First-principles data

At the optB88-vdW//r²SCAN+rVV10 level, the reaction Ru(tmm)(CO)3 → Ru(tmm)(CO)2* + CO* (Ru(tmm)(CO)3 = tricarbonyl(trimethylenemethane)ruthenium) at a full inhibitor layer of (dimethylamino)trimethylsilane (bound by SiMe3(NMe2) → SiC3H9* + C2H6N*; 1.1 per nm²), less one molecule per cell, on (110) face of molybdenum with a half monolayer of atomic oxygen adsorbed in threefold hollow positions (2×1 periodicity) (1.82 nm² of surface per supercell) (remark: not checked against measurements) shows a transition-state energy relative to the separated reactants of -0.65 eV, a transition-state energy difference between the inhibited and uninhibited surfaces (inhibited − uninhibited, each at its best site) of -0.25 eV and an energy change of reaction from isolated reactants to adsorbed products of -0.92 eV.
At the transition-state theory on ωB97M-V//r²SCAN+rVV10 level, the reaction HfCl4 → HfCl3* + Cl* at a full inhibitor layer of CF3C2H4SH (bound by CF3C2H4SH + OH* → C3H4SF3* + H2O; 3.3 per nm²) on amorphous HfO₂ surface with an OH density of 6.7 nm⁻² (1.19 nm² slab cell, gas phase at 10 Pa) (remark: not checked against measurements; from a constrained structure, not a true saddle; one patch of a glass that a learned potential made; the product can fall back, so it assumes a further step that takes 1 s; the top may be a constrained point on the way into the layer; with estimated vibrations) shows a log10 of the site-normalised net rate (s⁻¹) at 150 °C, parallel reactions not considered of -7.8, a log10 of the site-normalised net rate (s⁻¹) at 250 °C, parallel reactions not considered of -7.1 and a log10 of the site-normalised net rate (s⁻¹) at 350 °C, parallel reactions not considered of -8.1.
At the rev-vdW-DF2//r²SCAN+rVV10 level, the reaction [C4H9S]* + AlH3(NMe3) → [C4H9S]AlH3* + NMe3 (AlH3(NMe3) = trihydrido(trimethylamine)aluminium) at a full inhibitor layer of butanethiol (bound by BuSH → C4H9S* + ½ H2; 6.1 per nm²) on bare Cu(111) (1.48 nm² cell) (remark: not checked against measurements) shows an energy change of reaction from isolated reactants to adsorbed products of 1.52 eV and a net reaction energy with reactants and products at infinite separation of 1.77 eV.
According to transition-state theory on rev-vdW-DF2//r²SCAN+rVV10, the reaction C6H11O* + H* → C6H12O at a full inhibitor layer of 3-hexyne (bound by hexyne + H* → C6H11*; 2.8 per nm²) on OH-covered wurtzite CoO(0001) (5.7 bridging OH/nm²) as a model for the native oxide on Co (1.40 nm² of surface per supercell) (remark: r2SCAN+rVV10 missed its lab check on layers' densities and losses; the saddle may be that of another motion; this method nearly closes the oxide's gap) has a log10 of the site-normalised net rate (s⁻¹) at 150 °C, parallel reactions not considered of -4.1, a log10 of the site-normalised net rate (s⁻¹) at 250 °C, parallel reactions not considered of -0.7, a log10 of the site-normalised net rate (s⁻¹) at 350 °C, parallel reactions not considered of 1.6 and a log10 of the site-normalised net rate (s⁻¹) at 450 °C, parallel reactions not considered of 3.3.